intermetallic ZrGaAl2 (I4/mmm, No. 139), at 20 GPa / MACE-MPA-0 (machine-learned potential) / average volume per atom 14.9 Å³ per atom